At the r2SCAN level, vacancy-assisted Bi migration in Ti (No. 194) (on Ti's site, paired with a vacancy of Ti) shows a local magnetic moment on Bi in the transition state of 0.01 Bohr magnetons, a saddle-point relaxation volume of -0.1 Å³ and a minimum Bi-Ti distance at the transition state of 2.88 Å.